1. HfS2 (0001) on an In4Sn3O12 (01-1) substrate: r2SCAN+rVV10 work of separation 0.44 J/m², shortest distance across 3.03 Å, interface dipole -0.52 eV
2. CuAu (101) in contact with graphite-type C (0001): r2SCAN+rVV10 (remark: this method failed its lab check) work of separation 0.48 J/m², work of adhesion (at most twice the metal's surface energy) 0.48 J/m², contact angle 131 degrees
3. AgAlSe2 (110) on an AlInP2 (100) [zincblende (110)] substrate, coincidence cell 2: r2SCAN+rVV10 work of separation 0.64 J/m², shortest distance across 2.30 Å, interface dipole 0.09 eV
4. TmMg (110) on a NiPS3 (001) substrate: r2SCAN+rVV10 (remark: this method failed a lab check: work of separation) work of separation 2.07 J/m²